First-principles data

Compound	System	Method	Remark	¹⁷O NMR quadrupolar coupling parameter C_Q [MHz]
amorphous InGaZnO4 cooled from the melt at 3 K/ps	O atom (bonded to 2 In, 1 Ga and 1 Zn; 2.73 Å from the defect) at an O vacancy holding two H (charge 0; as two H on metals; the missing O was bonded to 2 In and 1 Ga; nearest metals Ga at 1.9 Å, In at 2.0 Å, In at 2.5 Å, Zn at 3.1 Å and Ga at 3.4 Å)	LAK on r2SCAN geometries	such values missed their lab check; a learned potential made the glass	2.78